Calculated properties

According to DFT (PBEsol), Pd2SiGe (Pmc21, #26) has an a of 3.516 Å, a unit cell dimension b of 6.147 Å, a c lattice constant of 5.620 Å, a crystal density of 8.573 g/cc, a mean nearest-neighbor separation of 2.451 Å and a minimum distance between any two atoms of 2.417 Å.